According to PBEsol on HSE06 geometries, a carbon–silicon divacancy (V(C)–V(Si)) in 3C-silicon carbide (3C polytype, q = +1, S = 3/2, near-C3v symmetry) (remark: a state with opposed spins is lower; not HSE06's ground state) has a sum of C atomic spin populations of 2.71 electrons and a sum of Si atomic spin populations of 0.29 electrons.